Calculated properties

* orthorhombic Al<sub>4</sub>NiTi (F222): HSEsol+SOC calculated VBM–CBM gap 0.00 eV
* tetragonal MgNi<sub>8</sub> (I4/mmm): r2SCAN DOS near E<sub>F</sub> (about ±0.2 eV) 1.066 states/eV per atom, spin polarization ratio near the Fermi energy -69.76 %, G<sub>H</sub> 90.55 GPa, E<sub>VRH</sub> 232.2 GPa, c<sub>11</sub> 320.6 GPa, c<sub>12</sub> 67.74 GPa
* tetragonal Au<sub>2</sub>UGe<sub>2</sub> (I4/mmm): PBEsol (remark: not the ground state) total magnetic moment per atom 0.55 μ_B/atom
* triclinic KPH (P1), -3% uniaxial strain along [100]: PBEsol electron effective mass 0.47 mₑ
* rhombohedral In<sub>4</sub>Al<sub>3</sub>P<sub>4</sub>Bi<sub>3</sub> (R3m): OFR2 (remark: doubtful: it includes the strain energy of another functional's geometry) ΔE<sub>f</sub> -0.16 eV/atom
* orthorhombic Cr<sub>2</sub>OTeBr<sub>2</sub> (Pmmn), at 1 GPa: rVV10 DOS near E<sub>F</sub> (about ±0.4 eV) 0.532 states/eV per atom, spin polarization ratio near the Fermi energy 85.02 %, maximum spin magnetic moment on a single atom 3.091 μB
* tetragonal SbSeO (I4/mmm), on the lattice of SbSO: sX-LDA calculated VBM–CBM gap 0.00 eV
* tetragonal CdPt<sub>3</sub>Sr<sub>2</sub>Sb<sub>4</sub> (P-4m2): PBEsol ΔE<sub>f</sub> -0.69 eV/atom
* tetragonal InVHf<sub>2</sub> (P4/mmm): N12 Debye temperature derived from elastic moduli 270.4 K
* CS14 (R-3m), at 3 GPa: r2SCAN+D3(BJ) reciprocal of the direction-averaged inverse hole effective mass 2.668 mₑ
* Sr3Al3Si2NbO14 (P321): PBEsol (remark: doubtful) electron effective mass 2.24 mₑ
* cubic SnOsVLi (F-43m), on the lattice of LiNbOsSn: MS0 calculated E<sub>g</sub> (direct) 0.870 eV
* orthorhombic CrZrHf<sub>2</sub>N<sub>4</sub> (Pmmm): PBEsol (remark: without LO-TO splitting) highest-frequency Γ mode without LO–TO splitting 610 cm-1
* orthorhombic ReVMo<sub>2</sub>S<sub>8</sub> (Imm2), +1.2% biaxial strain in the (010) plane: r2SCAN+D3(BJ) reciprocal of the direction-averaged inverse hole effective mass 0.774 mₑ, E<sub>strained</sub> − E<sub>unstrained</sub> 4.278 meV atom⁻¹, average in-plane normal stress (+ tensile, − compressive) 3.315 GPa
* triclinic C<sub>7</sub>H<sub>8</sub>O<sub>2</sub>Te (P-1): HSEsol calculated VBM–CBM gap 2.93 eV
* rhombohedral AlLaS<sub>3</sub> (R-3c), -3% uniaxial strain along [1-100]: MN15 (remark: doubtful: the cells may differ in a second way, such as a distortion that only some of them made, so their differences needn't come from the stated change) calculated E<sub>g</sub> (direct) 4.082 eV